DFT results

With r2SCAN+rVV10, we obtain for Si(111) slab with Cl surface coverage of 10.4 atoms per square nanometre, built from the bare (2×2) surface with adatoms and rest atoms (1.53 nm² cell) (remark: a rebuilt layer, which a real surface needn't reach; from a provisional projection) a pre-modification mean ICOHP of the Si-Si back bonds that survive, at surface Si that becomes bonded to 1 added Cl of -5.14 eV and a final-state average ICOHP of the unbroken back bonds to Si of surface Si atoms having 1 added Cl neighbors of -5.51 eV.